Simulation summary

## cubic strontium titanate (110) with a L21 Co2FeAl(110) overlayer
r2SCAN+rVV10 results
remark: this method failed a lab check: work of separation
work of separation: 1.17 J/m²

## hexagonal AuSn(10-10) with a cubic titanium nitride (100) overlayer, coincidence cell 2
r2SCAN+rVV10 results
work of separation: 0.884 J/m²
shortest distance across: 2.44 Å
contact potential: -1.52 eV

## P63/mmc Cd(0001) on Fm-3m Al(111)
r2SCAN+rVV10 results
work of separation: 1.02 J/m²
shortest distance across: 2.91 Å
contact potential: -0.242 eV

## tetragonal cadmium germanium arsenide (100) with an orthorhombic strontium zirconate (010) overlayer
r2SCAN+rVV10 results
work of separation: 1.09 J/m²
shortest distance across: 1.80 Å
interface dipole: -0.553 eV